Within Boltzmann equation in r²SCAN, rutile lead dioxide is found to have a coherence fraction κ_C/(κ_P + κ_C) at 300 K from r2SCAN BTE calculations of 2.00 % and an average frequency-normalised phonon broadening at 300 K at the r2SCAN level of 1.9 %.
Within Boltzmann equation in r²SCAN+rVV10, ordered Mg₀.₅Hg₀.₅S [P-4m2] is found to have a coherence fraction κ_C/(κ_P + κ_C) at 300 K from r2SCAN BTE calculations of 4.69 %, a κ_L anisotropy (max/min) at 300 K from the r²SCAN phonon BTE of 2.34, a smallest principal value of the lattice thermal conductivity tensor at 300 K from the Boltzmann transport equation with r²SCAN of 1.18 W/(m K), an average phonon linewidth-to-frequency ratio at 300 K from the Boltzmann transport equation with r2SCAN of 4.27 % and an average κ_lat (r2SCAN+vdW, 300 K) of 2.24 W/(m K).
Within Boltzmann equation in r²SCAN, barium gallate [P2₁/m] is found to have a coherence fraction κ_C/(κ_P + κ_C) at 300 K from r2SCAN BTE calculations of 7.86 %, a κ_L anisotropy (max/min) at 300 K from the r²SCAN phonon BTE of 2.24, a lattice thermal conductivity along the least conductive direction at 300 K (r2SCAN) of 3.55 W/(m K), an average phonon linewidth-to-frequency ratio at 300 K from the Boltzmann transport equation with r2SCAN of 3.10 % and a BTE-calculated mean phonon thermal conductivity κ_ph at 300 K using the r²SCAN functional of 5.82 W/(m K).
Cu2BeSnTe4 [I-4] was studied in Boltzmann equation in r²SCAN, where its coherence fraction κ_C/(κ_P + κ_C) at 300 K from r2SCAN BTE calculations equals 0.66 %, its κ_L anisotropy (max/min) at 300 K from the r²SCAN phonon BTE equals 1.13, its smallest principal value of the lattice thermal conductivity tensor at 300 K from the Boltzmann transport equation with r²SCAN equals 7.74 W/(m K), its average phonon linewidth-to-frequency ratio at 300 K from the Boltzmann transport equation with r2SCAN equals 1.10 % and its BTE-calculated mean phonon thermal conductivity κ_ph at 300 K using the r²SCAN functional equals 8.39 W/(m K).
BeAl2SiN4 [I-42m] was studied in Boltzmann equation in r²SCAN, where its coherence fraction κ_C/(κ_P + κ_C) at 300 K from r2SCAN BTE calculations equals 0.29 %, its κ_L anisotropy (max/min) at 300 K from the r²SCAN phonon BTE equals 1.16, its smallest principal value of the lattice thermal conductivity tensor at 300 K from the Boltzmann transport equation with r²SCAN equals 101.99 W/(m K), its average phonon linewidth-to-frequency ratio at 300 K from the Boltzmann transport equation with r2SCAN equals 0.24 % and its r2SCAN direction-averaged lattice thermal conductivity κ_L at 300 K equals 107.5 W/(m K).
Cu₂BeGeTe₄ [I-4] was studied in Boltzmann equation in r²SCAN+rVV10, where its coherence fraction κ_C/(κ_P + κ_C) at 300 K from r2SCAN BTE calculations equals 0.46 %, its κ_L anisotropy (max/min) at 300 K from the r²SCAN phonon BTE equals 1.08, its smallest principal value of the lattice thermal conductivity tensor at 300 K from the Boltzmann transport equation with r²SCAN equals 12.02 W/(m K), its average phonon linewidth-to-frequency ratio at 300 K from the Boltzmann transport equation with r2SCAN equals 0.95 %, its BTE-calculated mean phonon thermal conductivity κ_ph at 300 K using the r²SCAN functional equals 12.65 W/(m K) and its direction-averaged lattice thermal conductivity κ_L for 20 nm grains at 300 K from dispersion-corrected r2SCAN equals 2.37 W/(m K).
Cu2MgSiSe4 [Pmn21] was studied in Boltzmann equation in r²SCAN, where its coherence fraction κ_C/(κ_P + κ_C) at 300 K from r2SCAN BTE calculations equals 3.63 %, its κ_L anisotropy (max/min) at 300 K from the r²SCAN phonon BTE equals 1.21, its smallest principal value of the lattice thermal conductivity tensor at 300 K from the Boltzmann transport equation with r²SCAN equals 3.08 W/(m K), its average phonon linewidth-to-frequency ratio at 300 K from the Boltzmann transport equation with r2SCAN equals 2.35 % and its BTE-calculated mean phonon thermal conductivity κ_ph at 300 K using the r²SCAN functional equals 3.52 W/(m K).
Within Boltzmann equation in r²SCAN+rVV10, the copper magnesium tin telluride Cu₂MgSnTe₄ [I-42m] is found to have a coherence fraction κ_C/(κ_P + κ_C) at 300 K from r2SCAN BTE calculations of 1.17 %, a κ_L anisotropy (max/min) at 300 K from the r²SCAN phonon BTE of 1.25, a smallest principal value of the lattice thermal conductivity tensor at 300 K from the Boltzmann transport equation with r²SCAN of 5.23 W/(m K), an average phonon linewidth-to-frequency ratio at 300 K from the Boltzmann transport equation with r2SCAN of 1.54 % and a BTE-calculated mean phonon thermal conductivity κ_ph at 300 K using the r²SCAN functional of 6.10 W/(m K).